BeZn3O4 in I-42m, No. 121, at 300 K by r²SCAN => lattice thermal conductivity 23 W/(m K), isotopically pure lattice thermal conductivity 25 W/(m K), lattice thermal conductivity in 100 nm grains 11 W/(m K), lattice thermal diffusivity 7.8 mm²/s, isochoric heat capacity 2.95 MJ/(m³ K), heat capacity weighted anharmonic linewidth percent of frequency 0.90
GeSi2As4 in I-42m, No. 121, at 600 K by r²SCAN => lattice thermal conductivity 7.1 W/(m K), isotopically pure lattice thermal conductivity 7.2 W/(m K), lattice thermal conductivity in 100 nm grains 4.5 W/(m K), lattice thermal diffusivity 4.0 mm²/s, isochoric heat capacity 1.80 MJ/(m³ K), heat capacity weighted anharmonic linewidth percent of frequency 1.2
CsFe2S3 in Cmcm, at 300 K by r2SCAN+rVV10 => lattice thermal conductivity 2.2 W/(m K), isotopically pure lattice thermal conductivity 2.2 W/(m K), lattice thermal conductivity in 100 nm grains 1.8 W/(m K), lattice thermal diffusivity 1.4 mm²/s, isochoric heat capacity 1.52 MJ/(m³ K), heat capacity weighted anharmonic linewidth percent of frequency 1.9
BiSeCl in Pnma, at 300 K by r2SCAN+rVV10 => lattice thermal conductivity (a) 0.79 W/(m K), lattice thermal conductivity (b) 2.4 W/(m K), lattice thermal conductivity (c) 0.62 W/(m K)